{"formula": "ScSi", "sg": "Cmcm", "case": "Si vacancy", "xc": "DFT (r2SCAN)", "remark": "not checked against measurements", "migration volume ΔVm along [001] [Å³]": -1.3, "effective attempt frequency from the Vineyard formula, c direction [THz]": 21, "absolute value of the imaginary vibrational frequency at the transition state for the jump along the c axis [THz]": 3.9}